Simulation summary

α-cristobalite SiO2(101) slab bearing 4.9 single silanols (≡Si-OH) per square nanometer of surface, band of the C-O stretch of O bonded to C and Hf (mixed with the rock of CH3 bonded to C; the higher in wavenumber of 2 such; one mode per cell) at the reacting site after the step O-HfCl3* + iPrOH → O-HfCl2(OiPr)* + HCl (earlier: HfCl4 binds at O-H and loses Cl as HCl), 1.6 nm² surface cell; DFT-PBEsol (remark: not checked against measurements; another conformer than in r2SCAN+rVV10; the product may have lower forms; rough, from few k-points); infrared intensity (per cell, summed over both in-plane directions): 310 km/mol